DFT results

Q: What does DFT-r2SCAN give for CuKO$_{8}$Re$_{2}$ [P$\bar{3}$, trigonal]?
A: The atomic volume is 16.2 Å³/atom.

Q: What does r2SCAN+U give for Ca$_{3}$CoFe$_{7}$O$_{24}$Sr$_{5}$ [Cm, monoclinic]?
A: The atomic volume is 11.2 Å³/atom.